Calculations on cyclo[CH$_{2}$CH$_{2}$CH$_{2}$CH$_{2}$CH]* + * → cyclo[CH$_{2}$CH$_{2}$CH$_{2}$CHCH]* + H* over Ru(10$\bar{1}$1) with optB88-vdW//rev-vdW-DF2 (remark: not checked against measurements) yield a ΔE$_{r}$ (each adsorbed species calculated separately) of -0.59 eV.